Calculated properties

PBEsol predicts that cubic AlBiO<sub>3</sub> has a calculated E<sub>g</sub> (direct) of 1.921 eV.
r²SCAN gives Mg<sub>2</sub>PbF<sub>6</sub> in #162 a formation energy of -3.4 eV per atom.
LDA gives TiNbMo<sub>6</sub> in #123 (+1.5% shear strain between [110] and [001]) a density of states N(E) averaged over approximately E<sub>F</sub> ± 0.2 eV of 0.616 states/eV per atom.
HSE06 predicts that FeCo<sub>2</sub>Ga<sub>3</sub> in #123 (remark: doubtful: the cell isn't fully relaxed) has an atomic volume of 13 Å³ per atom.
WC gives MoF<sub>3</sub> (molybdenum trifluoride) in #221 a total magnetic moment per atom of 0.7 μ_B/atom.
PBEsol predicts that CsHgCoH<sub>6</sub> in #149 (at 3 GPa) has an atomic volume of 12 Å³ per atom.
TASK predicts that Ca5Se4Te in I4/m (remark: doubtful) has a conduction-band effective mass of 0.41 mₑ.
rev-vdW-DF2 predicts that TaS<sub>2</sub> (tantalum disulfide) in #166 (+1.2% uniaxial strain along [11-20]) has a density of states N(E) averaged over approximately E<sub>F</sub> ± 0.2 eV of 0.519 states/eV per atom, a strain-induced change in total energy of 1.310 meV/atom and a uniaxial stress (tension positive) of 1.826 GPa.
PBEsol predicts that SrMgO<sub>4</sub> in #5 (remark: without LO-TO splitting) has a top zone-centre optical mode of 867 cm-1.
PBEsol gives Pb<sub>3</sub>O<sub>4</sub> (red lead) in #135 (-3.6% uniaxial strain along [110], other dimensions held) a calculated E<sub>g</sub> (direct) of 1.193 eV.
r2SCAN-L gives MoCo<sub>3</sub>Pt<sub>4</sub> in #139 an atomic volume of 14 Å³ per atom.
PET-OMat-S (machine-learned potential) gives Ni<sub>2</sub>Al<sub>3</sub> in #139 (+2.4% uniaxial strain along [100]) a strain-induced change in total energy of 0.729 meV/atom and a uniaxial stress (tension positive) of 0.747 GPa.
HSE06 gives CeNF in #166 an atomic volume of 14 Å³ per atom.
r²SCAN gives CdHfF6 in P4/mmm (-1.5% biaxial strain in the (001) plane) a lattice parameter a of 4.127 Å, a length of lattice vector c of 8.916 Å, a crystallographic density D<sub>x</sub> of 4.428 g/cm³, an avg. NN distance r<sub>NN</sub> of 2.004 Å, a shortest F–neighbor distance in the first coordination shell of 1.906 Å and a longest F–neighbour distance in the first coordination sphere of 2.063 Å.
r²SCAN gives Ir<sub>7</sub>Zn in #225 a polycrystalline longitudinal sound velocity of 5.322 km/s, a polycrystalline shear wave velocity of 2.995 km/s and a Debye characteristic temperature from elastic data of 410.5 K.
PBEsol gives MgZrPd2 in P63/mmc a density of states N(E) averaged over approximately E<sub>F</sub> ± 0.2 eV of 0.648 states/eV per atom, a Voigt–Reuss–Hill shear modulus of 41.28 GPa, a VRH-averaged elastic modulus E of 112.2 GPa, a relative energy E<sub>rel</sub> (reference: Fm-3m structure) of 43.67 meV/atom, a Hill-averaged Poisson ratio of 0.358 and a polycrystalline longitudinal sound velocity of 4.902 km/s.
r²SCAN gives Fe<sub>2</sub>PtPdNi<sub>4</sub> in #123 (remark: without LO-TO splitting) a top zone-centre optical mode of 256 cm-1.
LDA predicts that HfZrNb<sub>2</sub>Ga<sub>2</sub> in #107 has a density of states N(E) averaged over approximately E<sub>F</sub> ± 0.4 eV of 0.775 states/eV per atom.
MS-B86bl predicts that Sn<sub>2</sub>SeO<sub>5</sub> in #114 (on the lattice of Sn2SO5) has a calculated bandgap energy of 3.1 eV.
GFN1-xTB (tight binding) predicts that MoCo2NiSi5 in Cm (+1% uniaxial strain along [001]) has an atomic volume of 15 Å³ per atom.
HSE06 predicts that ZnHg3S4 in R3m has a calculated E<sub>g</sub> (direct) of 0.815 eV.
HSE06 gives Pb2SnSTe2 in I4/mmm (at 1.5 GPa) a calculated E<sub>g</sub> (direct) of 0.458 eV.
PET-OMat-S (machine-learned potential) gives CrFe₂AuN in P4/mmm, #123 a formation energy of -0.1 eV per atom.
ωB97X gives CdZrSi2O7 in C2 a calculated E<sub>g</sub> (direct) of 10.70 eV.
SevenNet-0 (machine-learned potential) gives B2 W<sub>0.5</sub>Mo<sub>0.5</sub> (+2% biaxial strain in the (001) plane) a strain-induced change in total energy of 9.778 meV/atom and an average in-plane normal stress (+ tensile, − compressive) of 4.963 GPa.
r2SCAN-L gives NbRh<sub>5</sub> in #65 a density of states N(E) averaged over approximately E<sub>F</sub> ± 0.2 eV of 0.821 states/eV per atom.
r²SCAN gives ordered Hg<sub>0.2</sub>Mg<sub>0.8</sub>O in #139 a density of states N(E) averaged over approximately E<sub>F</sub> ± 0.2 eV of 0.039 states/eV per atom.
r²SCAN gives ZrFeCoIn in #216 a density of states N(E) averaged over approximately E<sub>F</sub> ± 0.2 eV of 0.222 states/eV per atom and a mean carrier speed at the Fermi energy of 1.866 10⁵ m/s.
PBEsol gives NbAg<sub>2</sub> in #191 (on the lattice of NbCu2) a bulk modulus of 436 GPa.
LDA predicts that Zr<sub>2</sub>Si (dizirconium silicide) in #140 (-0.75% uniaxial strain along [001]) has a density of states N(E) averaged over approximately E<sub>F</sub> ± 0.2 eV of 0.524 states/eV per atom.
LDA gives MnGeN<sub>2</sub> (manganese germanium nitride) in #194 a total magnetic moment per atom of 0.6 μ_B/atom.
WC gives Mg<sub>3</sub>HgZn<sub>2</sub>S<sub>6</sub> in #1 (Cm order with 40% unlike pairs) (remark: doubtful: it includes the strain energy of another functional's geometry) a ΔE relative to the Cm ordered structure (33% unlike pairs) of 1.731 meV/atom.